compound & symmetry & case & functional & remark & mean Fermi velocity v$_F$ [×10⁵ m/s] \\
\hline
ScRhGe & P$\bar{6}$2m, #189 & DFT-r2SCAN optimised crystal structure & r²SCAN + SOC & - & 6.04 \\
TaSiAs & P4/nmm & r2SCAN structure & PBEsol & - & 4.58 \\
half-Heusler LiInSn & - & DFT-r2SCAN optimised crystal structure & PBEsol & - & 7.92 \\
CaBe2Ge2-type YIr$_2$Si$_2$ & - & DFT-r2SCAN optimised crystal structure & PBEsol & - & 5.04 \\
TlTe & I4/mcm, #140 & DFT-r2SCAN optimised crystal structure & HSE06 & without dispersion, so weakly bound layers or chains may lie too far apart & 6.07 \\
Ca$_5$Cu$_2$Cd & I4/mcm, #140 & DFT-r2SCAN optimised crystal structure & r²SCAN + SOC & - & 4.41 \\
CaAuIn$_2$ & Cmcm, #63 & r2SCAN-optimized geometry with lattice parameters a < c < b & LAK & - & 8.81 \\
NiHg4 & Im-3m & r2SCAN structure & r²SCAN + SOC & - & 6.82 \\
Lu$_4$Rh$_7$Ge$_6$ & Im$\bar{3}$m, #229 & DFT-r2SCAN optimised crystal structure & r²SCAN + SOC & - & 3.65 \\
RhSn$_4$ & I4$_1$/acd, #142 & DFT-r2SCAN optimised crystal structure & r²SCAN + SOC & - & 6.46 \\
Li2MgIn & Fm-3m & r2SCAN structure & PBEsol & - & 10.1 \\
Pt5TlAs & P4/mmm & r2SCAN structure & LAK & - & 6.89 \\
ScAuGe & P6$_3$mc, #186 & DFT-r2SCAN optimised crystal structure & LAK & - & 4.38 \\
KSn2 & P63/mmc & r2SCAN structure & LAK & - & 9.00 \\
Pt5SnP & P4/mmm & r2SCAN structure & r²SCAN + SOC & the lattice has imaginary phonons at 295 K in one or more functionals & 5.60 \\
NbS$_3$-HP & - & relaxed using the r2SCAN functional, b the shortest axis and c the longest & HSE06 & without dispersion, so weakly bound layers or chains may lie too far apart & 5.96 \\
YNi$_2$P$_2$ & I4/mmm, #139 & DFT-r2SCAN optimised crystal structure & r²SCAN + SOC & - & 5.69 \\
Sr$_2$Cu$_2$O$_5$ & Pbam, #55 & r2SCAN-relaxed structure, c < a < b & PBEsol & it has a gap, or nearly one, in some functional, so may be no metal & 2.48 \\
LaAuAl$_3$ & I4mm, #107 & DFT-r2SCAN optimised crystal structure & HSE06 & - & 9.15 \\
BaPd$_4$B & Pnma, #62 & relaxed using the r2SCAN functional, b the shortest axis and c the longest & HSE06 & - & 5.85 \\
OsGe2 & C2/m & r2SCAN structure, axes b < c < a & r²SCAN + SOC & its Fermi surface is small, so slight doping could change this greatly; it has a gap, or nearly one, in some functional, so may be no metal & 2.25 \\
Li2BaSi & Pmmn & r2SCAN structure, axes a < c < b & r²SCAN & its Fermi surface is small, so slight doping could change this greatly & 2.77 \\
ZrTi2Ni9 & R-3m & r2SCAN structure & PBEsol & - & 3.65 \\
Ti3AlC2 & P63/mmc & r2SCAN structure & LAK & - & 4.65 \\
Sc$_2$Au$_2$Sn & P4/mbm, #127 & DFT-r2SCAN optimised crystal structure & r²SCAN & - & 6.52 \\
V2GaC & P63/mmc & r2SCAN structure & HSE06 & - & 4.77 \\
Nb$_3$Ru$_5$B$_2$ & P4/mbm, #127 & DFT-r2SCAN optimised crystal structure & HSE06 & - & 5.91 \\
NaAlGe & P4/nmm, #129 & DFT-r2SCAN optimised crystal structure & r²SCAN + SOC & - & 4.40 \\
LaI$_2$ & I4/mmm, #139 & DFT-r2SCAN optimised crystal structure & PBEsol & without dispersion, so weakly bound layers or chains may lie too far apart & 4.36 \\
Hf$_3$Cu$_4$Si$_4$ & Immm, #71 & structure optimized with r2SCAN, axes chosen so that c > b > a & PBEsol & - & 4.49 \\
Sc3Ni4Ge4 & Immm & r2SCAN structure, axes a < b < c & r²SCAN & - & 3.34 \\
Ba$_3$Cd$_2$As$_4$ & C2/m, #12 & crystal structure from r²SCAN, cell edges b, c, a in order of increasing length & r²SCAN + SOC & without dispersion, so weakly bound layers or chains may lie too far apart; its Fermi surface is small, so slight doping could change this greatly; it has a gap, or nearly one, in some functional, so may be no metal & 2.70 \\